DFT results

crystal, space group, case, functional, remark, result
Bi2Se2S, R3m, "V on Bi's site, site 3a at 0 0 0.2", r2SCAN+rVV10 with HSE06 band edges, -, unpaired electrons (charge +2) 0.00; unpaired electrons (charge +1) 1; unpaired electrons (charge 0) 2; unpaired electrons (charge -1) 3
CrVO4-type InVO₄, -, "substitutional Cl impurity at the O site (Cl_O), 8f site, fractional coordinates 0, 0.25, 0.05", r2SCAN with HSE06 band edges, further charges may be stable, unpaired electrons (charge +1) 0.00; unpaired electrons (charge 0) 1
orthorhombic BiVO₄, -, interstitial Bi (Biᵢ), r2SCAN with HSE06 band edges, -, unpaired electrons (charge +5) 0.00; unpaired electrons (charge +3) 0.00; unpaired electrons (charge +1) 0.00; unpaired electrons (charge 0) 1
ordered Ga₀.₅Al₀.₅Sb, No. 122, antisite Sb on the Al sublattice (SbAl), r2SCAN+rVV10 with HSE06 band edges, further charges may be stable, unpaired electrons (charge +2) 0.00; unpaired electrons (charge +1) 1; unpaired electrons (charge 0) 0.00; unpaired electrons (charge -2) 0.00
Pt1 S1, No. 84, interstitial Pt (Ptᵢ), r2SCAN with HSE06 band edges, further charges may be stable, unpaired electrons (charge +2) 0.00; unpaired electrons (charge +1) 1; unpaired electrons (charge 0) 0.00
ordered Hf₀.₇₅Zr₀.₂₅O₂, No. 2, interstitial Hf (Hfᵢ), r2SCAN with HSE06 band edges, -, unpaired electrons (charge -2) 0.00
ordered Hg₀.₂₅Cd₀.₇₅S, No. 215, antisite S on the Hg sublattice (SHg), r2SCAN+rVV10 with HSE06 band edges, -, unpaired electrons (charge +2) 0.00; unpaired electrons (charge +1) 1; unpaired electrons (charge 0) 0.00; unpaired electrons (charge -1) 1; unpaired electrons (charge -2) 0.00
Ca1 Cr1 O4, No. 141, Cr vacancy (VCr), r2SCAN with HSE06 band edges, -, unpaired electrons (charge +2) 0.00; unpaired electrons (charge +1) 1; unpaired electrons (charge 0) 0.00
ordered Mg₀.₅Zn₀.₅Se, No. 8, "Mg vacancy (VMg), crystallographic site 2a located at 0, 0, 0", r2SCAN+rVV10 with HSE06 band edges, -, unpaired electrons (charge +2) 0.00; unpaired electrons (charge -1) 1; unpaired electrons (charge -2) 0.00
ringwoodite (Mg₂SiO₄), -, Mg vacancy (VMg), r2SCAN with HSE06 band edges, -, unpaired electrons (charge -1) 1; unpaired electrons (charge -2) 0.00
ZnP2S6, C2/c, Co on Zn's site, r2SCAN with HSE06 band edges, further charges may be stable, unpaired electrons (charge +1) 4; unpaired electrons (charge 0) 3; unpaired electrons (charge -1) 2; unpaired electrons (charge -3) 0.00
Bi10 O24 Se3, No. 5, "substitutional Pb impurity at the Bi site (PbBi), multiplicity 4, Wyckoff letter c, fractional position 0.24, 0.5, 0.82", r2SCAN with HSE06 band edges, further charges may be stable, unpaired electrons (charge +2) 1; unpaired electrons (charge -1) 0.00